Within r²SCAN, the (001) Ti₄NiS₈ surface (space group C2/m, monoclinic) (2 S termination above 2 Ti) is found to have a work function Φ of 5.76 eV.
Pb vacancy in rock-salt PbSe (space group Fm-3m) (in the growth that favours it most) was studied in r2SCAN+rVV10 with HSE06 band edges, where its formation energy (EF = Eg/2) equals -0.02 eV.
Within HSE06, a P–N defect pair (P_C–Nᵢ) in 4H-SiC is found to have a metastable ε(+/2+) − Ev of 1.07 eV, a metastable Ec − ε(+/2+) of 2.07 eV, a metastable ε(0/+) − Ev of 0.75 eV and a metastable Ec − ε(0/+) of 2.39 eV.
A N dopant on a S site (N_S) in ScCuSrS₃ (space group Cmcm, orthorhombic) (growth environment most conducive to this defect, lattice site 4c (0, 0.93, 0.25)) was studied in r2SCAN with HSE06 band edges, where its ΔEf(q = +1) with the Fermi energy at the VBM equals 3.49 eV, its ΔEf(q = 0) with the Fermi energy at the VBM equals 3.09 eV and its ΔEf(q = -1) with the Fermi energy at the VBM equals 3.12 eV.